compound, system, theory, remark, quadrupole coupling C_Q of ⁷¹Ga [MHz]
amorphous InGaZnO4, "Ga atom (bonded to 4 O; 3.88 Å from the defect) at interstitial H (charge -1; as a hydroxyl; nearest metals In at 2.5 Å, In at 2.5 Å, In at 2.6 Å, Zn at 2.9 Å and Ga at 3.1 Å)", LAK on r2SCAN geometries, "such values missed their lab check; a learned potential made the glass; metals trap two of the electrons, and in HSE06 such forms are almost never as stable as charge +1; includes a lasting rearrangement of the glass", 12.0